Simulation summary

Q: What does r2SCAN+D4 give for trigonal Er2SbI2 (space group P-3m1)?
A: The bulk modulus is 24 GPa.